Calculated properties

Q: What does r²SCAN on HSE06 geometries give for a Ge_Al-O_N pair in wurtzite AlN (charge +1, spin 1/2, about Cs symmetry, nucleus: Al with 1 O at 1.84 Å and 3 N at 1.86 to 1.89 Å, 3.3 Å from the atom with the most spin) (remark: this charge is never the stable one; the isotropic part lacks core polarization)?
A: The isotropic ²⁷Al hyperfine coupling a is -4.30 MHz and the axial ²⁷Al hyperfine coupling b (A∥ = a + 2b) is 0.53 MHz.